Calculated properties

formula  symmetry  case  theory  remark  result  expt.
VSi  Cmmm  -  DFT-LDA  -  density of states within about 0.2 eV of the Fermi energy 0.707 states/eV per atom; average Fermi velocity 4.500 10⁵ m/s  -
TiSnSe4  -  two-dimensional structure, +1.6% biaxial strain in its plane  r²SCAN  doubtful  density of states within about 0.2 eV of the Fermi energy 0.200 states/eV per atom  -
Na6SiSe  P-6m2  -  DFT-LDA  -  density of states within about 0.2 eV of the Fermi energy 0.266 states/eV per atom  -
nickel  #194  -  GGA-PBE  -  density of states within about 0.2 eV of the Fermi energy 1.790 states/eV per atom; average Fermi velocity 2.104 10⁵ m/s; spin polarization near the Fermi level -80.36 %; largest atomic spin magnetic moment 0.702 μ_B  Ni (fcc, Fm-3m): ordered moment = 0.6 μB (for Ni, 0 K, neutron diffraction)
Co2Al3  #166  -  LAK  -  density of states within about 0.2 eV of the Fermi energy 0.526 states/eV per atom; spin polarization near the Fermi level -34.70 %; largest atomic spin magnetic moment 1.433 μ_B  -
Fe5Pd3Pt2  #166  -  LAK  -  density of states within about 0.2 eV of the Fermi energy 0.818 states/eV per atom; spin polarization near the Fermi level -69.19 %; largest atomic spin magnetic moment 3.398 μ_B  -
Pb3Ga5  #21  -  DFT-LDA  -  density of states within about 0.2 eV of the Fermi energy 0.408 states/eV per atom  -
rutile-type ruthenium oxide  -  -  GGA-PBE  -  density of states within about 0.2 eV of the Fermi energy 0.585 states/eV per atom  -
NaAg4Sb2  #166  -  r2SCAN+rVV10  -  density of states within about 0.2 eV of the Fermi energy 0.277 states/eV per atom  -
NbWS4  #187  -  r2SCAN+rVV10  -  density of states within about 0.2 eV of the Fermi energy 0.437 states/eV per atom  -
B2 CoGa  #221  -  r²SCAN  -  density of states within about 0.2 eV of the Fermi energy 0.530 states/eV per atom; average Fermi velocity 2.793 10⁵ m/s  -
copper disulphide  #58  +1.5% uniaxial strain along [100]  GGA-PBE  -  density of states within about 0.2 eV of the Fermi energy 0.448 states/eV per atom; total energy per atom referenced to zero strain 1.018 meV/atom; applied uniaxial stress (σ > 0 for tension) 1.398 GPa  -
gold  #225  +1.5% biaxial strain in the (001) plane  WC  -  density of states within about 0.2 eV of the Fermi energy 0.295 states/eV per atom; average Fermi velocity 13.17 10⁵ m/s  -
WTi3  R-3m  -  WC  -  density of states within about 0.2 eV of the Fermi energy 1.810 states/eV per atom; average Fermi velocity 2.786 10⁵ m/s  -
Mn3Co3Ga2N2  #47  -3% biaxial strain in the (100) plane  GGA-PBEsol  -  density of states within about 0.2 eV of the Fermi energy 0.781 states/eV per atom; spin polarization near the Fermi level 1.67 %; largest atomic spin magnetic moment 1.012 μ_B; total energy per atom referenced to zero strain 32.01 meV/atom; mean in-plane normal stress in the tension-positive convention -18.23 GPa  -
AlCu  #166  +1% biaxial strain in the (10-10) plane, other dimensions held  DFT-LDA  -  density of states within about 0.2 eV of the Fermi energy 0.323 states/eV per atom  -